BaYCuCoO₅ (space group P4mm, No. 99), at a temperature of 600 K / r²SCAN+U / median speed (heat carriers along the best direction) 2.5 km/s / median lifetime (heat carriers along the best direction) 1.8 ps